Formula & Case & Theory & ρλ product along [001] [10⁻¹⁶ Ω m²] \\
\hline
L10 AgPd & superlattice with 1/1 periodicity & LDA & 12.38 \\